Computed values

## ScSeCl (Pmmn), lattice parameters set to ScSCl values
PET-OMAD-S+D3(BJ) (machine-learned potential) results
K_0: 56 GPa

## Ir2Cu5 (R-3m), lattice parameters set to Co2Cu5 values
DFT (PBEsol) results
DOS within ~0.2 eV of E_F: 0.475 states/eV per atom

## KNa2Cl3 (P-3m1)
DFT-LDA results
K_0: 29 GPa

## α-quartz SiO2, [11-20], [0001] shear strain component = +2.4%
HSE06+BSE results
binding energy of the lowest Q = 0 exciton: 1.234 eV
reflectance at 589 nm: 5.257 %
refractive index at 589 nm: 1.595
measured: unstrained SiO2 (quartz, P3121): refractive index 1.54 (natural); unstrained SiO2 (α-quartz, P3121): exciton binding energy 0.6 eV (single crystal, approximate, absorption edge minus first exciton peak)